Crystal  Space group  Functional  Remark  Formation energy [eV per atom]
Mg₂PtAg  No. 47  MS-PBEl  -  -0.56
Ge₂SnTe₃S  No. 8  HSE06  -  -0.09
Zr₂Ta₂Cu  No. 139  LDA  -  -0.03
SrCa₂In₃Bi₆  No. 12  PBEsol  -  -0.45
KNCO  No. 160  WC  -  -1.02
Ir₂PtCuAl₄  No. 21  PBEsol  -  -0.78
TiMoGe₄  No. 22  HSE06  -  -0.26
BaTiN₂  No. 122  PET-OMat-S (machine-learned potential)  -  -1.27
MgTaCu₂  No. 123  HSE06  doubtful: it includes the strain energy of another functional's geometry  0.07
NaBHfO₄  No. 82  r2SCAN  -  -2.83
RhCu  No. 38  optB86b-vdW  -  0.10
GaAlTeS2  Cmc21  rSCAN  doubtful: it includes the strain energy of another functional's geometry  -0.78